{"formula": "amorphous HfO2 with 6.7 OH per 100 Å² of surface", "case": "reaction [C2H4S2]H* + Hf(NMe2)4 → [C2H4S2]Hf(NMe2)3* + HNMe2 (Hf(NMe2)4 = tetrakis(dimethylamido)hafnium) at a full inhibitor layer of 1,2-ethanedithiol (bound by ethanedithiol + OH* → C2H5S2* + H2O; 3.3 per nm²), less one molecule per cell,, 1.19 nm² cell", "xc": "rev-vdW-DF2//r2SCAN+rVV10", "remark": "not checked against measurements; one patch of a glass that a learned potential made", "apparent barrier (transition state vs. separated reactants) [eV]": -0.65, "reaction energy from the separated reactants to the adsorbed products [eV]": -1.30, "reaction energy to the fully separated products, referenced to the separated reactants [eV]": -0.71}